Calculated properties

## 4H-SiC, nitrogen–magnesium complex (NC–MgSi), 4H polytype, charge 0, spin 1/2, on the hexagonal site of C and the quasi-cubic site of Si, about C1 symmetry, nucleus: C with 3 Si at 1.82 to 1.83 Å and 1 Mg at 2.08 Å, 3.4 Å from the atom with the most spin
PBEsol on HSE06 geometries results
¹³C Fermi contact term a: 3.91 MHz
anisotropic ¹³C HFC A_aniso (A∥ = A_iso + 2A_aniso): 4.57 MHz
site spin magnetisation (Voronoi-cell integration): 0.045 electrons

## diamond (C), sulfur–nitrogen complex (SC–NC), charge +2, spin 1/2, about C3v symmetry, nucleus: C with 4 C at 1.52 to 1.54 Å, 5.35 Å from the atom with the most spin, mean of 3 alike
PBEsol on HSE06 geometries results
¹³C Fermi contact term a: 8.27 MHz
anisotropic ¹³C HFC A_aniso (A∥ = A_iso + 2A_aniso): 1.06 MHz
site spin magnetisation (Voronoi-cell integration): 0.008 electrons

## h-BN in P6₃/mmc, magnesium–carbon complex (MgB–CB), at the measured lattice, charge +1, spin 1/2, about C1 symmetry, nucleus: C with 3 N at 1.31 to 1.40 Å, part of the defect, 4.02 Å from the atom with the most spin
r²SCAN on HSE06 geometries results
remark: in a test radical the isotropic part was over 25% off the all-electron value
¹³C Fermi contact term a: -0.25 MHz
anisotropic ¹³C HFC A_aniso (A∥ = A_iso + 2A_aniso): -0.51 MHz

## cubic InP in F-43m, vacancy–carbon complex (VP–CP), charge +1, spin 1/2, about Cs symmetry, nucleus: C with 4 In at 2.17 to 2.26 Å, part of the defect, 6.62 Å from the atom with the most spin
hybrid DFT (HSE06) results
remark: this charge is never the stable one
¹³C Fermi contact term a: 0.37 MHz
anisotropic ¹³C HFC A_aniso (A∥ = A_iso + 2A_aniso): 0.67 MHz
site spin magnetisation (Voronoi-cell integration): 0.006 electrons
p-orbital spin population in the atom's PAW sphere: 0.003 electrons

## alpha-Al2O3 in R-3c, C on Al's site next to Mg on Al's site, charge +2, spin 1, about C1 symmetry, nucleus: C with 3 O at 1.29 to 1.30 Å, part of the defect, 2.83 Å from the atom with the most spin
DD-PBE0 on HSE06 geometries results
¹³C Fermi contact term a: -0.06 MHz
anisotropic ¹³C HFC A_aniso (A∥ = A_iso + 2A_aniso): 0.58 MHz
site spin magnetisation (Voronoi-cell integration): 0.001 electrons